DFT results

We ran r²SCAN+U on DyCrO3 (R3c) (remark: 4f moments left out) and found that its magnetic moment is 0.00 μB per atom.
When Sc16NiGa6Al9 (Fm-3m) is calculated with r2SCAN meta-GGA, the magnetic moment is 0.00 μB per atom.
We ran r²SCAN+U+rVV10 on NiMo2O7 (Pa-3) and found that its magnetic moment is 0.00 μB per atom.
We ran r2SCAN meta-GGA on CaTiC (Cmcm) and found that its magnetic moment is 0.00 μB per atom.